First-principles data

FeB-type TiSi (Pnma), +0.5% biaxial strain in the (001) plane
functional: SevenNet-l3i5 (machine-learned potential)
remark: without LO-TO splitting
highest Γ-point phonon frequency: 432 cm-1

Si4GeSn3 (Cm)
functional: DFT (r2SCAN)
remark: without LO-TO splitting
highest Γ-point phonon frequency: 418 cm-1

double perovskite Sr2AlTaO6
functional: hybrid DFT (HSE06)
remark: without LO-TO splitting
highest Γ-point phonon frequency: 879 cm-1

AcScTeO6 (P312)
functional: PBEsol+D3(BJ)
remark: without LO-TO splitting
highest Γ-point phonon frequency: 685 cm-1

HfNi2Si2 (I4/mmm)
functional: DFT (r2SCAN)
remark: without LO-TO splitting
highest Γ-point phonon frequency: 514 cm-1

CdHgSTe (R3m), -3.6% (10-10) biaxial strain
functional: DFT (r2SCAN)
remark: without LO-TO splitting
highest Γ-point phonon frequency: 292 cm-1

Ba2VO4 (I4/mmm), +3% (100) biaxial strain
functional: MACE-MPA-0 (machine-learned potential)
remark: without LO-TO splitting
highest Γ-point phonon frequency: 422 cm-1

Pb3SnSTe3 (R3m)
functional: hybrid DFT (HSE06)
remark: without LO-TO splitting
highest Γ-point phonon frequency: 185 cm-1

LuCuO2 (P63/mmc)
functional: DFT (PBEsol)
remark: without LO-TO splitting
highest Γ-point phonon frequency: 738 cm-1

Ta6NiPt3 (Amm2)
functional: PET-OMat-S (machine-learned potential)
remark: without LO-TO splitting
highest Γ-point phonon frequency: 179 cm-1

Mg4SSe3 (Pm-3m), [110] axis strained uniaxially by -1.6%
functional: DFT (r2SCAN)
remark: without LO-TO splitting
highest Γ-point phonon frequency: 249 cm-1

NaCuC2 (P4/mmm)
functional: DFT (PBEsol)
remark: without LO-TO splitting
highest Γ-point phonon frequency: 1969 cm-1

MnCo2Zn4 (R-3m)
functional: DFT (r2SCAN)
remark: doubtful: the cells may differ in a second way, such as a distortion that only some of them made, so their differences needn't come from the stated change; without LO-TO splitting
highest Γ-point phonon frequency: 248 cm-1

Ga5N2PAs2 (R3m)
functional: DFT (r2SCAN)
remark: without LO-TO splitting
highest Γ-point phonon frequency: 627 cm-1

BaPt2As (I-42d), -2% uniaxial strain along [110]
functional: PET-OMat-S (machine-learned potential)
remark: without LO-TO splitting
highest Γ-point phonon frequency: 306 cm-1

K3ClBr2 (P-3m1), under an applied pressure of 1.5 GPa
functional: DFT (r2SCAN)
remark: without LO-TO splitting
highest Γ-point phonon frequency: 185 cm-1